Simulation summary

K2PdBi2(130) surface in Cmcm was studied in r²SCAN+rVV10 (remark: may be polar), where its surface energy equals 0.41 J/m2.
The (10-10) surface of C14 ScFe2 in P63/mmc was studied in r2SCAN meta-GGA, where its surface energy equals 1.78 J/m2.
Within r²SCAN+rVV10, MgZn2Se3(010) surface in Cmc21 is found to have a surface energy of 0.52 J/m2.
The (010) surface of Th5GeSe4 in Immm was studied in r2SCAN meta-GGA, where its surface energy equals 0.71 J/m2.
Within r2SCAN meta-GGA, Co2Be3(061) surface in Cmcm is found to have a surface energy of 2.55 J/m2.
Bi3OTe3(10-10) surface in P63/m was studied in r²SCAN+rVV10, where its surface energy equals 0.41 J/m2.
Within r²SCAN+rVV10, AgZnGaTe3(110) surface in P-4 is found to have a surface energy of 0.40 J/m2.
A (311) slab of cadmium cobaltite (CdCo2O4) in Fd-3m (NSP calculation) was studied in r²SCAN+U, where its surface energy equals 1.78 J/m2.
Sb4Te2S(10-14) surface in R-3m was studied in r²SCAN+D4 (remark: perhaps lowered by a distortion), where its surface energy equals 0.45 J/m2.
Mg2PtO4(211) surface in Imma was studied in r²SCAN+rVV10, where its surface energy equals 1.87 J/m2.
The (310) surface of InAs2Te in P4/mmm was studied in r²SCAN+rVV10 (remark: perhaps lowered by a distortion), where its surface energy equals 0.18 J/m2.
Within r2SCAN meta-GGA, Pb3O2Se(310) surface in Cmcm is found to have a surface energy of 0.14 J/m2.
Within r2SCAN meta-GGA, KCuZrTe3(130) surface in Cmcm is found to have a surface energy of 0.30 J/m2.
Within r2SCAN meta-GGA, the (201) surface of YNi4Ge2 in P42/mnm (no spin) is found to have a surface energy of 1.64 J/m2.
Within r2SCAN meta-GGA, the (111) surface of Tc7Ni9 in I4/mmm is found to have a surface energy of 2.36 J/m2.
Within r2SCAN meta-GGA, the (211) surface of Fe5Co3 in Im-3m is found to have a surface energy of 2.91 J/m2.
Within r2SCAN meta-GGA, a (010) slab of hafnium oxide (HfO2) in Pbcn is found to have a surface energy of 1.50 J/m2.
Within r²SCAN+rVV10, a (012) slab of tin(II) chloride fluoride (SnClF) in Pnma is found to have a surface energy of 0.27 J/m2.
Within r2SCAN meta-GGA, TaMo3(103) surface in Immm is found to have a surface energy of 3.33 J/m2.
NbV2C2(01-18) surface in R-3m was studied in r2SCAN meta-GGA, where its surface energy equals 2.28 J/m2.
Ag2HgSnSe3S(11-1) surface in Cm was studied in r²SCAN+rVV10 (remark: perhaps lowered by a distortion), where its surface energy equals 0.40 J/m2.
SrGa3Ge(103) surface in I4mm was studied in r2SCAN meta-GGA, where its surface energy equals 0.63 J/m2.
Within r2SCAN meta-GGA, CuV2Te4(11-4) surface in C2/m is found to have a surface energy of 0.35 J/m2.
Within r2SCAN meta-GGA, a (100) slab of thallium tetrafluoroaluminate (TlAlF4) in C2/c is found to have a surface energy of 0.21 J/m2.
Within r2SCAN meta-GGA, Ta4BeAl(210) surface in P4/mcc is found to have a surface energy of 2.97 J/m2.
A (010) slab of sodium orthovanadate (Na3VO4) in Pmn21 was studied in r2SCAN meta-GGA, where its surface energy equals 0.42 J/m2.
Mn2Pd4AlSn(11-23) surface in R-3m was studied in r2SCAN meta-GGA, where its surface energy equals 1.39 J/m2.
Within r²SCAN+rVV10, a (10-13) slab of CBTS (BaCu2SnS4) in P3121 (remark: may be polar) is found to have a surface energy of 0.69 J/m2.
A (100) slab of cryolite-type sodium hexafluorochromate(III) was studied in r2SCAN meta-GGA, where its surface energy equals 0.56 J/m2.
Within r2SCAN meta-GGA, ScHf2Sb(110) surface in I-4 is found to have a surface energy of 1.26 J/m2.
Sr2BiRhO6(110) surface in C2/m was studied in r2SCAN meta-GGA, where its surface energy equals 0.94 J/m2.
Ba2ZnSe3(111) surface in Pnma was studied in r²SCAN+rVV10, where its surface energy equals 0.64 J/m2.